Computed values

amorphous SiO2 with 4.1 OH per nm², reaction [C4H9O3P]H* + Ru(EtCp)2 → [C4H9O3P]Ru(EtCp)* + EtCpH (Ru(EtCp)2 = bis(ethylcyclopentadienyl)ruthenium) at a full inhibitor layer of butylphosphonic acid (bound by BuPO3H2 + OH* → PC4H10O3* + H2O; 3.4 per nm²), 1.45 nm² cell; rev-vdW-DF2//r2SCAN+rVV10 (remark: not checked against measurements; from a constrained structure, not a true saddle; one patch of a glass that a learned potential made; the slab has a lower form); transition-state energy referenced to the reactants at infinite separation: 2.25 eV; activation energy Ea referenced to the adsorbed state: 3.07 eV
clean Ru(0001) surface, reaction Ru(dmbd)(CO)3 → Ru(dmbd)(CO)2* + CO* (Ru(dmbd)(CO)3 = tricarbonyl(2,3-dimethylbutadiene)ruthenium) at a full inhibitor layer of ethanol (bound by EtOH → C2H5O* + ½ H2; 5.7 per nm²), less one molecule per cell,, 1.57 nm² cell; optB88-vdW//r2SCAN+rVV10 (remark: not checked against measurements; the inhibitors move aside, over an unknown barrier; the top may be a constrained point on the way into the layer); transition-state energy referenced to the reactants at infinite separation: 1.23 eV
clean W(110) surface, reaction HfCp(NMe2)3 → Hf(C5H5)(NMe2)2* + NMe2* (HfCp(NMe2)3 = (cyclopentadienyl)tris(dimethylamido)hafnium) at a full inhibitor layer of butylamine (bound by BuNH2 → C4H10N* + ½ H2; 6.1 per nm²), less one molecule per cell,, 1.48 nm² cell; rev-vdW-DF2//r2SCAN+rVV10 (remark: not checked against measurements; from a constrained structure, not a true saddle); transition-state energy referenced to the reactants at infinite separation: 7.15 eV; activation energy Ea referenced to the adsorbed state: 7.78 eV; transition-state energy difference between the inhibited and uninhibited surfaces (inhibited − uninhibited, each at its best site): 9.53 eV